Simulation summary

compound & symmetry & functional & result \\
\hline
C14H13N5O5 & P-1 & r²SCAN+SOC & VB spin splitting 0.00 meV; valence-band spin-splitting coefficient α 0.00 eV Å; conduction-electron spin splitting 0.00 meV; CB spin-splitting coefficient α 0.00 eV Å \\
ordered CdTe$_{0.5}$S$_{0.5}$ & R3m & r²SCAN+SOC & VB spin splitting 0.00 meV; conduction-electron spin splitting 0.00 meV; CB spin-splitting coefficient α 0.27 eV Å \\
CaSnO$_{2}$S & P4mm & r²SCAN+SOC & VB spin splitting 0.00 meV; conduction-electron spin splitting 0.00 meV; CB spin-splitting coefficient α 0.11 eV Å \\
HgZnTe2 & Pmn21 & r²SCAN+SOC & VB spin splitting 0.00 meV; valence-band spin-splitting coefficient α 0.52 eV Å; conduction-electron spin splitting 0.00 meV; CB spin-splitting coefficient α 0.52 eV Å \\
Ba$_{2}$CuO$_{2}$Br & R$\bar{3}$m & r²SCAN+SOC & VB spin splitting 0.00 meV; valence-band spin-splitting coefficient α 0.00 eV Å; conduction-electron spin splitting 0.00 meV; CB spin-splitting coefficient α 0.00 eV Å \\
BaAg$_{2}$SiSe$_{2}$S$_{2}$ & C2 & r²SCAN+SOC & VB spin splitting 0.00 meV; valence-band spin-splitting coefficient α 0.07 eV Å; conduction-electron spin splitting 0.00 meV \\
Tl$_{2}$ZnI$_{4}$ & P2$_{1}$ & r²SCAN+SOC & VB spin splitting 130 meV; conduction-electron spin splitting 75 meV; CB spin-splitting coefficient α 0.71 eV Å \\
Sr$_{2}$PN$_{3}$ & Cmce & r²SCAN+SOC & VB spin splitting 0.00 meV; valence-band spin-splitting coefficient α 0.00 eV Å; conduction-electron spin splitting 0.00 meV; CB spin-splitting coefficient α 0.00 eV Å \\
C$_{4}$HN$_{5}$ & P2$_{1}$/c & r²SCAN+SOC & VB spin splitting 0.00 meV; valence-band spin-splitting coefficient α 0.00 eV Å; conduction-electron spin splitting 0.00 meV; CB spin-splitting coefficient α 0.00 eV Å \\
Fr$_{2}$ScBr$_{5}$ & P4/mmm & r²SCAN+SOC & VB spin splitting 0.00 meV; valence-band spin-splitting coefficient α 0.00 eV Å; conduction-electron spin splitting 0.00 meV; CB spin-splitting coefficient α 0.00 eV Å \\
CaScAlSiO6 & P21/c & r²SCAN+SOC & VB spin splitting 0.00 meV; valence-band spin-splitting coefficient α 0.00 eV Å; conduction-electron spin splitting 0.00 meV; CB spin-splitting coefficient α 0.00 eV Å \\
AcTaS$_{4}$ & I4$_{1}$/amd & r²SCAN+SOC & VB spin splitting 0.00 meV; valence-band spin-splitting coefficient α 0.00 eV Å; conduction-electron spin splitting 0.00 meV; CB spin-splitting coefficient α 0.00 eV Å \\
C20H10O2 & C2/c & r²SCAN+SOC & VB spin splitting 0.00 meV; valence-band spin-splitting coefficient α 0.00 eV Å; conduction-electron spin splitting 0.00 meV; CB spin-splitting coefficient α 0.00 eV Å \\
BiAuF6 & P41212 & r²SCAN+SOC & VB spin splitting 0.00 meV; valence-band spin-splitting coefficient α 0.11 eV Å; conduction-electron spin splitting 7 meV; CB spin-splitting coefficient α 0.10 eV Å \\
CsAlGeSe$_{3}$ & Cmcm & r²SCAN+SOC & VB spin splitting 0.00 meV; valence-band spin-splitting coefficient α 0.00 eV Å; conduction-electron spin splitting 0.00 meV; CB spin-splitting coefficient α 0.00 eV Å \\
Li$_{2}$ScInCl$_{6}$ & R$\bar{3}$ & r²SCAN+SOC & VB spin splitting 0.00 meV; valence-band spin-splitting coefficient α 0.00 eV Å; conduction-electron spin splitting 0.00 meV; CB spin-splitting coefficient α 0.00 eV Å \\
NaPaF$_{6}$ & Fm$\bar{3}$m & r²SCAN+SOC & VB spin splitting 0.00 meV; valence-band spin-splitting coefficient α 0.00 eV Å; conduction-electron spin splitting 0.00 meV; CB spin-splitting coefficient α 0.00 eV Å \\
Rb$_{2}$Li$_{2}$ThTe$_{4}$ & C2/m & r²SCAN+SOC & VB spin splitting 0.00 meV; valence-band spin-splitting coefficient α 0.00 eV Å; conduction-electron spin splitting 0.00 meV; CB spin-splitting coefficient α 0.00 eV Å \\
C$_{7}$H$_{3}$N$_{3}$O$_{4}$ & Pbcn & r²SCAN+SOC & VB spin splitting 0.00 meV; valence-band spin-splitting coefficient α 0.00 eV Å; conduction-electron spin splitting 0.00 meV; CB spin-splitting coefficient α 0.00 eV Å \\
KLiWS4 & P21/m & r²SCAN+SOC & VB spin splitting 0.00 meV; valence-band spin-splitting coefficient α 0.00 eV Å; conduction-electron spin splitting 0.00 meV; CB spin-splitting coefficient α 0.00 eV Å \\
Rb2MgZr2Se6 & C2/m & r²SCAN+SOC & VB spin splitting 0.00 meV; valence-band spin-splitting coefficient α 0.00 eV Å; conduction-electron spin splitting 0.00 meV; CB spin-splitting coefficient α 0.00 eV Å \\
RaGa$_{2}$Te$_{4}$ & I422 & r²SCAN+SOC & VB spin splitting 0.00 meV; conduction-electron spin splitting 0.00 meV \\
C$_{4}$H$_{4}$Br$_{2}$O$_{2}$ & Pbca & r²SCAN+SOC & VB spin splitting 0.00 meV; valence-band spin-splitting coefficient α 0.00 eV Å; conduction-electron spin splitting 0.00 meV; CB spin-splitting coefficient α 0.00 eV Å \\
LiRhTiO$_{4}$ & Imma & r²SCAN+SOC & VB spin splitting 0.00 meV; valence-band spin-splitting coefficient α 0.00 eV Å; conduction-electron spin splitting 0.00 meV; CB spin-splitting coefficient α 0.00 eV Å \\
Na2USiO6 & I41/acd & r²SCAN+SOC & VB spin splitting 0.00 meV; valence-band spin-splitting coefficient α 0.00 eV Å; conduction-electron spin splitting 0.00 meV; CB spin-splitting coefficient α 0.00 eV Å \\
BaSrYBiO$_{6}$ & F$\bar{4}$3m & r²SCAN+SOC & VB spin splitting 0.00 meV; conduction-electron spin splitting 0.00 meV \\
CsAuPSeS$_{2}$ & C2/m & r²SCAN+SOC & VB spin splitting 0.00 meV; valence-band spin-splitting coefficient α 0.00 eV Å; conduction-electron spin splitting 0.00 meV; CB spin-splitting coefficient α 0.00 eV Å \\
Ag$_{2}$TeBr$_{6}$ & R$\bar{3}$ & r²SCAN+SOC & VB spin splitting 0.00 meV; valence-band spin-splitting coefficient α 0.00 eV Å; conduction-electron spin splitting 0.00 meV; CB spin-splitting coefficient α 0.00 eV Å \\
K$_{2}$LiRhH$_{6}$ & P$\bar{3}$m1 & r²SCAN+SOC & VB spin splitting 0.00 meV; valence-band spin-splitting coefficient α 0.00 eV Å; conduction-electron spin splitting 0.00 meV; CB spin-splitting coefficient α 0.00 eV Å \\
CsNaPbS$_{2}$ & C2/m & r²SCAN+SOC & VB spin splitting 0.00 meV; valence-band spin-splitting coefficient α 0.00 eV Å; conduction-electron spin splitting 0.00 meV; CB spin-splitting coefficient α 0.00 eV Å \\
Li4PTe & P-1 & r²SCAN+SOC & VB spin splitting 0.00 meV; valence-band spin-splitting coefficient α 0.00 eV Å; conduction-electron spin splitting 0.00 meV; CB spin-splitting coefficient α 0.00 eV Å \\
PtIr$_{2}$(NH$_{3}$)$_{10}$Cl$_{10}$ & C2/m & r²SCAN+SOC & VB spin splitting 0.00 meV; valence-band spin-splitting coefficient α 0.00 eV Å; conduction-electron spin splitting 0.00 meV; CB spin-splitting coefficient α 0.00 eV Å \\